At the r²SCANh level, infinite-layer SrFeO₂ shows a band gap calculated with the r2SCANh hybrid functional of 1.38 eV and a difference between the direct and fundamental band gaps (r2SCANh) of 0.42 eV.
At the r²SCANh level, NiCr₂Se₂S₂ [C2/m, #12] shows a band gap calculated with the r2SCANh hybrid functional of 1.30 eV and a difference between the direct and fundamental band gaps (r2SCANh) of 0.20 eV.
At the r²SCANh level, NaCrSe2 [R-3m] shows a band gap calculated with the r2SCANh hybrid functional of 1.55 eV and a difference between the direct and fundamental band gaps (r2SCANh) of 0.55 eV.